Computed values

formula  space group  case  lab value  theory  remark  computed energy gap [eV]
NbPd2  No. 71  -  -  WC  -  0.00
Hg2SnGeP4  I-4  -  -  DFT-LDA  -  0.00
BiNb2O8Sb  No. 8  (1+1) SL  -  M06  -  3.82
Al3Ga3Ir2Rh4  No. 47  (2+2) SL  -  HSE12s  -  0.00
Ge-III  -  -  -  GFN1-xTB (tight binding)  -  0.52
CaMg2S3  P-3m1  -  -  HSE06 hybrid DFT  -  3.86
Al2Np  No. 191  -  Al2Np (MgCu2 type, Fd-3m): band gap 0 eV (metallic, no gap)  DFT (PBEsol)  -  0.00
Ca2CdZnSe4  Pmm2  -  -  DFT-LDA  -  1.31
KSSbTe  No. 11  -  -  HSE06 hybrid DFT  -  1.28
FI2La  -  2D form, bilayer, one layer rotated by 180°, I directly above F  -  HSE12  -  4.12
NiPtTi4  No. 123  (1+1) SL  -  HSE06 hybrid DFT  -  0.00
AlCu2GaS4  No. 17  (2+2) SL  -  HSE06 hybrid DFT  -  2.61
Co2FeMn4Pd4Pt  No. 1  (2+2) SL  -  HSE06 hybrid DFT  not the ground state  0.00
ordered Ba0.5Sr0.5S3  No. 7  (2+2) SL  -  HSEsol  doubtful: the cells may differ in a second way, such as a distortion that only some of them made, so their differences needn't come from the stated change  2.18
AgAl2AuS4  No. 156  (3+3) SL  -  HSE06 hybrid DFT  -  2.06
SeSn  No. 11  -  SeSn (phase not stated): band gap 0.9 eV (indirect, bulk)  GW (G0W0@PBEsol)  -  0.49
AsLaPdRhSb  No. 129  -  -  MS2  -  0.00
In3Pt2  No. 164  -  -  WC  -  0.00
GeSe2  No. 122  -  GeSe2 (amorphous): optical gap 2.25 eV  GW (G0W0@r2SCAN)  -  2.91
PbZnSeTe  -  sheet, two layers, parallel, Se over Zn  -  rVV10  -  0.80
CNO2Ti4  No. 123  (2+2) SL  -  HSE06 hybrid DFT  -  0.00
N2TiV  No. 164  (3+3) SL  -  r2SCAN meta-GGA  -  0.00
Cu4Pd3Pt3  No. 10  (1+1) SL  -  HISS  -  0.00
Pt5Ru  No. 65  -  -  r2SCAN meta-GGA  -  0.00
MnSSe  No. 156  (1+1) SL  -  HSE06 hybrid DFT  -  0.00
La2NiCuAs2  P-6m2  -  -  r2SCAN meta-GGA  -  0.00
MgLa2CN  Cmme  2 + 2 superlattice  -  DFT (PBEsol)  -  0.00
FeCo2Ir2ZnGa2  P4mm  1 + 1 superlattice  -  HISS  -  0.00
Ti2Ir2SiGe  P-6m2  -  -  N12-SX  -  0.00
NaLiLaBiSe4  Pm  2 + 2 superlattice  -  HSE06 hybrid DFT  -  2.11
HfTaMn2  P4/mmm  -  -  PBEsol+DMFT  -  0.00
GaInPSb  No. 17  -  -  HSE06 hybrid DFT  -  0.50